Simulation summary

Within PET-MAD-S 1.6 (machine-learned potential), a sheet of MoSeTe in P21/m (1 layer) (remark: doubtful: it includes the strain energy of another functional's geometry) is found to have an enthalpy of formation of -0.51 eV atom⁻¹.

Within PET-OMat-S (machine-learned potential), orthorhombic calcium chloride in Pnnm, no. 58 is found to have an enthalpy of formation of -2.59 eV atom⁻¹. As measured, CaCl2 (Pnnm) has a formation enthalpy of -795.4 kJ/mol, or -2.748 eV/atom (298 K).

Within SevenNet-l3i5 (machine-learned potential), Na4Zn4AsPSb2 in I4mm, no. 107 is found to have an enthalpy of formation of -0.36 eV atom⁻¹.

Ta3Nb3As2P4 in Cm, no. 8 was studied in r2SCAN meta-GGA (remark: doubtful: it includes the strain energy of another functional's geometry), where its enthalpy of formation equals -0.94 eV atom⁻¹.